{"formula": "RaAgF6", "sg": "P-1", "xc": "r2SCAN+rVV10", "D_calc [g/cm^3]": 6.30, "formation energy ΔEcp relative to the most competing phases [meV atom⁻¹]": -60, "E_coh per atom [eV per atom]": 3.55}